Relaxed structures from a DFT study of the aqueous cleavage of the Ge-O bond of Ge(OH)3-OSiH3 (a cluster model of SiGe's oxide) by water; 2 further explicit waters

They can include metastable forms and fragments. Learned potentials proposed many of the starting structures.

The reactants' complex (1 Ge, 12 H, 7 O and 1 Si atoms, singlet), relaxed in B3LYP-D4 in a continuum of water:
21
pbc="F F F"
O 1.343 0.634 0.992
Ge -0.099 -0.416 0.841
O 0.355 -1.732 -0.239
O -1.541 0.491 0.378
O -0.437 -1.144 2.41
Si -1.674 -1.155 3.508
O 0.864 -0.493 -2.617
O -1.439 0.969 -2.274
O 2.71 1.057 -1.393
H 1.166 1.444 1.499
H 0.55 -1.395 -1.152
H -1.534 0.724 -0.593
H -1.23 -1.987 4.649
H -2.899 -1.737 2.907
H -1.967 0.222 3.974
H 1.168 -0.924 -3.429
H 1.609 0.087 -2.305
H -1.257 1.893 -2.501
H -0.616 0.478 -2.511
H 2.269 0.99 -0.515
H 2.658 1.996 -1.63

The products' complex (1 Ge, 12 H, 7 O and 1 Si atoms, singlet), relaxed in B3LYP-D4 in a continuum of water:
21
pbc="F F F"
O 1.201 -2.579 -2.685
Ge 0.519 -1.394 -1.559
O 0.292 -2.337 -0.082
O -0.962 -0.716 -2.243
O -0.927 -0.599 1.657
Si -0.029 0.147 2.837
O 0.451 2.384 -0.51
O 1.616 0.001 -1.304
O -1.839 0.996 -0.294
H 1.441 -2.187 -3.541
H -0.155 -1.789 0.611
H -2.664 1.503 -0.255
H 1.18 0.789 2.264
H 0.372 -0.916 3.787
H -0.835 1.18 3.535
H -1.094 1.653 -0.349
H 0.811 2.631 0.355
H 0.943 1.569 -0.768
H 2.422 -0.237 -0.817
H -1.353 -0.014 0.971
H -1.39 -0.084 -1.611

An intermediate (1 Ge, 12 H, 7 O and 1 Si atoms, singlet), relaxed in B3LYP-D4 in a continuum of water:
21
pbc="F F F"
O -0.737 1.28 -0.629
Ge -0.483 -0.502 -0.762
O -1.937 -0.54 0.768
O -1.718 -1.494 -1.6
O 0.693 -0.424 -2.166
Si 2.295 -0.718 -2.332
O -1.07 0.431 3.037
O 0.254 2.381 1.703
O 0.684 -1.258 0.368
H -0.254 1.715 -1.351
H -2.29 -1.43 0.93
H -1.378 -1.745 -2.474
H 2.622 -2.152 -2.111
H 2.682 -0.359 -3.72
H 3.109 0.095 -1.39
H -1.65 -0.177 1.67
H -1.755 0.824 3.599
H -0.547 1.196 2.678
H -0.046 2.026 0.832
H 0.311 -1.419 1.249
H 1.216 2.269 1.702

An intermediate (1 Ge, 12 H, 7 O and 1 Si atoms, singlet), relaxed in B3LYP-D4 in a continuum of water:
21
pbc="F F F"
O -1.148 0.905 -0.216
Ge -0.165 -0.041 1.037
O -0.829 -0.112 2.721
O 1.37 -0.842 0.505
O 0.783 1.533 1.446
Si 2.304 2.033 1.139
O -1.154 0.013 -2.558
O -0.934 -2.359 -1.895
O -1.116 -1.617 0.597
H -0.88 1.839 -0.184
H -0.486 0.645 3.222
H 1.195 -1.752 0.219
H 2.426 3.449 1.581
H 3.328 1.241 1.875
H 2.642 1.979 -0.31
H -0.358 0.314 -3.03
H -1.059 -1.041 -2.376
H -1.033 -2.167 -0.905
H -1.142 0.444 -1.595
H -2.043 -1.563 0.874
H -1.698 -2.902 -2.147

An intermediate (1 Ge, 12 H, 7 O and 1 Si atoms, singlet), relaxed in B3LYP-D4 in a continuum of water:
21
pbc="F F F"
O 1.389 -0.51 -1.461
Ge 1.271 -0.553 0.326
O 0.914 -2.071 1.209
O 3.069 -0.586 0.658
O -0.855 -0.679 0.039
Si -1.924 -1.744 0.775
O 0.852 1.012 1.133
O -0.173 3.007 -0.451
O -1.836 1.151 -1.466
H 0.521 -0.537 -1.893
H 1.724 -2.435 1.602
H 3.546 0.093 0.157
H -1.676 -3.128 0.32
H -3.275 -1.313 0.341
H -1.817 -1.644 2.245
H 1.644 1.36 1.576
H 0.259 2.331 0.127
H 0.528 3.318 -1.044
H -1.25 1.918 -1.222
H -1.653 0.969 -2.401
H -1.258 0.041 -0.569
